At the LDA level, AlGaZn8 (C2/m) (-0.5% equibiaxial strain in (001)) shows a N(E) within ~0.2 eV of E_F of 0.291 states/eV per atom. According to GGA-PBEsol, Ir3Si4 (C2/m) has an average volume per atom of 15.3 A^3/atom. At the SCAN level, chalcopyrite magnesium silicon arsenide (-4.5% equibiaxial strain in (100)) shows a strong-absorption onset (α = 10 μm⁻¹) of 2.587 eV, a R at 589 nm of 31.08 %, a refractive index at 589 nm of 3.519, a k at 589 nm of 0.014, a refractive index at 193 nm of 1.665 and a k at 193 nm of 2.472. According to SCAN+rVV10, Al4As5In2Sb (P3m1) (lattice parameters set to In2Al4P5Sb values) has an average electron effective mass of 0.33 mₑ.